Simulation summary

Compound	System	Functional	Remark	Reaction energy from total electronic energies [eV]	ΔrG at 200 °C, pi = 1 bar for every gas [eV]	ΔrG at 300 °C, pi = 1 bar for every gas [eV]	ΔrG at 400 °C, pi = 1 bar for every gas [eV]
reaction Rh(acac)3(g) + 5 AlH(CH3)2(g) → RhAl(s) + 4 AlH2(CH3)(g) + 3 CH2CCHCCH(g) + 3 HCHO(g) + 3 CO(g) + 9 H2(g)	acac: acetylacetonate	rev-vdW-DF2	this method missed its lab check, putting depositions too far uphill	21.89	8.30	6.03	3.78